Computed values

[r²SCAN+rVV10] manganese gallium selenide (MnGa2Se4) in I-4: density = 4.91 g/cm³, energy above competing phases = -10 meV/atom, cohesive energy = 3.68 eV/atom
[r²SCAN+rVV10] alpha-BaZn2As2 in Pnma: density = 6.09 g/cm³, energy above competing phases = -121 meV/atom, cohesive energy = 3.19 eV/atom
[r²SCAN+U] Ca1 Cu3 Ge4 O12 in Im-3: density = 6.30 g/cm³, energy above competing phases = 29 meV/atom
[r²SCAN+rVV10] S in P3221: density = 2.24 g/cm³, energy above competing phases = 22 meV/atom, cohesive energy = 3.03 eV/atom [experimental value: S (Fddd): cohesive energy 276.98 kJ/mol, or 2.8707 eV per atom (atomisation enthalpy at 298 K); S (rhombic α, Fddd): density 2.07 g/cm³ (293 K)]
[PBEsol] Cu1 Se8 Ti4 in P-3m1: density = 5.77 g/cm³, energy above competing phases = 0 meV/atom, states at Fermi level = 0.44 per eV per atom
[r2SCAN] potassium pentafluoroantimonate(III) (K2SbF5) in Cmcm: density = 3.62 g/cm³, energy above competing phases = -40 meV/atom, cohesive energy = 3.91 eV/atom
[r2SCAN] Ni1 Pd2 in I4/mmm: density = 11.03 g/cm³, energy above competing phases = 4 meV/atom, cohesive energy = 4.30 eV/atom, states at Fermi level = 0.84 per eV per atom
[r2SCAN] Ga1 Hf3 N2 in P-6m2: density = 12.43 g/cm³, energy above competing phases = 89 meV/atom, cohesive energy = 6.64 eV/atom, states at Fermi level = 0.42 per eV per atom